Computed values

Ba2CoIr intermetallic (space group R3m, #160) by r²SCAN+rVV10 -> average atomic basin volume of barium from Bader analysis 41.0 Å³, average atomic basin volume of cobalt from Bader analysis 17.6 Å³, average atomic basin volume of iridium from Bader analysis 29.2 Å³
Rh5Ir intermetallic (space group C2/m, #12) by r2SCAN -> (ρλ)_max (worst transport axis) 4.26 ×10⁻¹⁶ Ω m²
Ni2PdCu9 intermetallic (space group P4/mmm, #123) by r2SCAN -> real part of the dielectric function at 633 nm -9.1, Im(ε) at 633 nm 18
strontium ruthenium nitride Sr5Ru2N7 (space group P-1, #2) by HSE06 -> calculated minimum direct energy gap 1.43 eV